With LAK on r²SCAN geometries, we obtain for AlN (space group P63mc) doped with 1.3×10²¹ cm⁻³ Pb (2.78% of the Al sublattice) (periodic array of neutral dopants, at the undoped r2SCAN lattice, no spin-orbit coupling) (remark: not checked against measurements) a dopant-induced VB edge shift (host-core reference) of 0.006 eV, a spectral weight retained by the valence band edge of 82 %, a Pb character of the VBM of 1.9 % and an Ev(minority spin) − Ev(majority spin) of 0.067 eV.
Calculations on bulk GaP (F-43m) in which Ge substitutes for 6.25% of the Ga (N_Ge = 1.5×10²¹ cm⁻³) (periodic array of neutral dopants, at the undoped r2SCAN lattice, no spin-orbit coupling) with TASK on r²SCAN geometries (remark: not checked against measurements; its carriers are neither clearly free nor bound) yield a dopant-induced VB edge shift (host-core reference) of -0.068 eV, a spectral weight retained by the valence band edge of 99 %, a Ge character of the VBM of 1.0 % and an Ev(minority spin) − Ev(majority spin) of 0.025 eV.
Calculations on GaAs (F-43m) with P on 3.12% of the As sites (6.9×10²⁰ cm⁻³) (periodic array of neutral dopants, at the undoped r2SCAN lattice, no spin-orbit coupling) with HSE06 on r²SCAN geometries (remark: not checked against measurements) yield a dopant-induced VB edge shift (host-core reference) of -0.014 eV, a spectral weight retained by the valence band edge of 100 %, a P character of the VBM of 1.9 %, a doping-induced conduction band edge shift (aligned at the host cores) of -0.004 eV, a CBM spectral weight of 100 % and a percentage contribution of phosphorus to the conduction band minimum (CBM) of 1.8 %.
Calculations on F-43m SiGe containing 3.7×10²⁰ cm⁻³ of O_Ge defects (1.56% of Ge sites) (ordered alloy, periodic array of neutral dopants, at the undoped r2SCAN lattice, site symmetry mm2, no spin-orbit coupling) with TASK on r²SCAN geometries (remark: not checked against measurements) yield a dopant-induced VB edge shift (host-core reference) of -0.056 eV, a spectral weight retained by the valence band edge of 87 %, an O character of the VBM of 0.4 %, a doping-induced conduction band edge shift (aligned at the host cores) of -0.040 eV, a CBM spectral weight of 83 % and a percentage contribution of oxygen to the conduction band minimum (CBM) of 1.8 %.